formula; symmetry; system; functional; remark; result
Rb4HfTe4 (110); I-42m; 20.9 Å film; DFT-PBEsol; -; surface energy γ 0.20 J m-2
WTiMo2Se8; Imm2; neutral Mo vacancy, 24-atom cell, from the pure elements; DFT-HSE06; doubtful: it includes the strain energy of another functional's geometry; formation energy E_f 5.47 eV
Y3TaO7; P-1; F substituting for O (site 4 of 7), 1 in 28; AK13; -; "total spin magnetic moment of the cell 0.999 μ_B; largest local magnetic moment (spin contribution) 0.407 μ_B"
PbCdSn2TeSe3; Pmmm; -; DFT-PBEsol; -; mean atomic volume 27.0 Å³/atom
Pt6AgIn; P4/mmm; substitutional nickel impurity at the silver site (Ni_{Ag}), 1 in 4; DFT-r2SCAN; -; "lattice parameter a 3.981 angstrom; c 7.938 angstrom; ⟨dNN⟩ (dopant site, 12-fold coordination) 2.754 angstrom; change in cell volume per atom -1.127 %"
Ti6ZnBi; P-6m2; substitutional lead impurity at the bismuth site (Pb_{Bi}), 1 in 6; DFT-r2SCAN; doubtful: the average over energy may be far from the value at the Fermi level itself, and can even change the other way; electronic density of states near the Fermi level (within about 0.4 eV) 1.080 states/eV per atom
cubic BaSnO3; -; neutral copper interstitial (Cu_{i}), 40-atom cell, from the pure elements; PET-MAD-S 1.6 (machine-learned potential); -; formation energy E_f 3.38 eV
CoIn2 (101); I4/mcm; 10.5 Å film; DFT-PBEsol; doubtful: the cells may differ in a second way, such as a distortion that only some of them made, so their differences needn't come from the stated change; surface energy γ 0.99 J m-2
Ti3MoAl2 (10-10); P-3m1; 11.6 Å film; DFT-HSE06; -; work function Φ 4.01 eV
ScZrRu2 (110); Fm-3m; 9.0 Å film; r2SCAN-L; -; electronic density of states near the Fermi level (within about 0.2 eV) 0.893 states/eV per atom
ordered Zr0.5Ti0.5B2; P6/mmm; substitutional niobium impurity at the titanium site (Nb_{Ti}), 11.1% Nb; PBEsol+DMFT; -; "long-time d-shell moment in the paramagnet (maximum over sites) 0.082 μ_B; maximum short-time (τ = 0) d-shell moment 1.671 μ_B"
Co5Ge; Cmmm; neutral cobalt vacancy (V_{Co}) (site 3 of 3), 36-atom cell; DFT-r2SCAN; -; "electronic density of states near the Fermi level (within about 0.4 eV) 0.720 states/eV per atom; electron spin polarization in an energy window around EF -54.88 %; total spin magnetic moment of the cell 49.56 μ_B; largest local magnetic moment (spin contribution) 1.862 μ_B"